{"formula": "a parallel bilayer of BN in Ab Ab stacking", "case": "at -4% biaxial strain, sites lettered from the bottom, anions in capitals", "xc": "rev-vdW-DF2", "remark": "not checked against measurements; sensitive to the choice of valence shells", "energy relative to Ab Bc stacking [meV per unit cell]": 22.55, "interlayer distance between facing atomic planes [Å]": 3.519}